compound, symmetry, case, method, VBM depth below vacuum [eV]
Zn3Se2Te, Cc, "(010) surface, 6.1 Å film", DFT-r2SCAN, 5.8